{"formula": "parallel bilayer of CdI2-type ZnBr2 on GaSe in AbbA CaB stacking", "case": "stacking written from the bottom layer up, anion sites capitalized, lattice mismatch fully accommodated by strain", "xc": "optB86b-vdW", "remark": "not checked against measurements", "electrostatic potential step (vacuum above minus below) [mV]": 95.1, "interlayer shear mode of rigid layers [cm-1]": 13.1, "interlayer breathing mode of rigid layers [cm-1]": 26.2}
{"formula": "PtSSe/ZrS2 van der Waals bilayer midway between AbC AcB and AbC BaC stacking, upper PtSSe layer with S facing ZrS2, Se facing vacuum and Pt in between", "case": "stacking written from the bottom layer up, anion sites capitalized, lattice mismatch fully accommodated by strain", "xc": "rev-vdW-DF2", "remark": "not checked against measurements", "electrostatic potential step (vacuum above minus below) [mV]": 645.4}